Simulation summary

Compound & Symmetry & Case & Theory & Remark & Result \\
\hline
Ag2AuVSe4 & P-42m & - & AM05+U & - & directionally averaged hole effective mass (harmonic mean) 0.512 m0 \\
ZrGe2Si3N8 & Imm2, #44 & neutral N vacancy (VN) (next to 1 Ge, 2 Si and 1 Zr), pure-element reservoirs, 28-atom supercell & optPBE-vdW & doubtful: it includes the strain energy of another functional's geometry & ΔE_f 2.7 eV \\
CsAgCl3 & I4/mmm, #139 & neutral Ag vacancy (VAg) (6-fold site), pure-element reservoirs, 40-atom supercell & HSE06 hybrid DFT & doubtful: it includes the strain energy of another functional's geometry & ΔE_f 1.8 eV \\
ZrTeS4 & Pmn21, #31 & Br replacing S (BrS) (site 1 of 4), 1/16 substitution & DFT-LDA & doubtful & total spin moment m_s of the cell 0.108 μ_B; largest local magnetic moment (spin contribution) 0.021 μ_B \\
MnRh & Pm-3m & neutral Rh vacancy, 32-atom cell, Mn-rich & PET-OMat-S (machine-learned potential) & - & ΔE_f 1.5 eV \\
IrCo14Ni & P4/mmm, #123 & Ga replacing Co (GaCo) (site 5 of 5), 1/28 substitution & MACE-MPA-0 (machine-learned potential) & - & energy of substitution -0.4 eV \\
In3AlP3As & Pmm2, #25 & neutral As vacancy (VAs), 32-atom supercell & DFT-LDA & doubtful & total spin moment m_s of the cell 0.197 μ_B; largest local magnetic moment (spin contribution) 0.032 μ_B \\
Ti4RuFe3(110) surface & P4/mmm, #123 & d_slab = 4.2 Å & DFT (PBEsol) & - & work function 4.4 eV \\
TmCo2B2C & I4/mmm, #139 & - & HISS & - & DOS near E_F (about ±0.2 eV) 0.250 states/eV per atom; spin polarization P close to the Fermi level -26.15 %; largest local magnetic moment (spin contribution) 1.945 μ_B \\
KMgH9C2O10 & P-1 & neutral Li interstitial, 46-atom cell, from the pure elements & GAM & doubtful: it includes the strain energy of another functional's geometry & ΔE_f 1.6 eV \\
KCNS & - & slab cut parallel to the (010) plane, thickness ≈ 13 Å, Te substituted for the outermost S & HSE06@PBE & - & ionization potential 6.1 eV \\
TaS2 & R-3m, #166 & O replacing S (OS), 12.5% O doping & rVV10 & - & DOS near E_F (about ±0.4 eV) 0.489 states/eV per atom \\
NaScAg2Cl6 & R3, #146 & Au replacing Ag (AuAg) (site 2 of 2), 1/8 substitution & HSE06 hybrid DFT & - & theoretical largest eigenvalue gap in the neighborhood of the Fermi level 4.173 eV; theoretical HOMO-LUMO energy gap ΔE_HL 4.173 eV \\
In2TiF6(010) surface & C2/m, #12 & d_slab = 15.0 Å & HSE06 hybrid DFT & - & theoretical band gap 2.3 eV \\
AmCl3 & P63/m, #176 & - & r2SCAN meta-GGA & - & largest local magnetic moment (spin contribution) 5.874 μ_B \\
Zr2TaMoC4(11-20) surface & R3m, #160 & d_slab = 4.8 Å & r2SCAN meta-GGA & - & DOS near E_F (about ±0.2 eV) 0.340 states/eV per atom \\
CdZn4Te5(010) surface & Cm, #8 & d_slab = 8.7 Å & vdW-DF-cx & - & ionization potential 5.3 eV \\
Mg2YAu2 & I4/mmm, #139 & - & r2SCAN meta-GGA & - & ΔE_f -0.7 eV atom⁻¹ \\
CrTaF6 & P4/mmm & - & vdW-DF2 & - & DOS near E_F (about ±0.4 eV) 0.482 states/eV per atom; spin polarization P close to the Fermi level -0.87 %; largest local magnetic moment (spin contribution) 3.197 μ_B \\
Ta4Al5 & I4/mmm, #139 & - & SevenNet-l3i5 (machine-learned potential) & - & C44 54.76 GPa; ν_VRH 0.389; aggregate compressional wave velocity V_P 4.587 km/s; polycrystalline transverse sound velocity 1.958 km/s; Debye temperature from elastic wave velocities 258.4 K \\
Pb2CdSeTe2(11-20) surface & P3m1, #156 & d_slab = 10.9 Å & BLYP & - & conduction band minimum below the vacuum level 3.6 eV \\
Sc4AgZn5(110) surface & P4/mmm, #123 & d_slab = 9.3 Å & HSE06 hybrid DFT & doubtful: it includes the strain energy of another functional's geometry & surface energy per unit area 1.3 J/m² \\
Ca3PClI2 & P4/mmm, #123 & - & r2SCAN-L & - & electron effective mass 0.40 m0 \\
BaSrPd2P2 & P-3m1 & (11-20) surface, 6.2 Å film & HISS & - & theoretical band gap 0.0 eV \\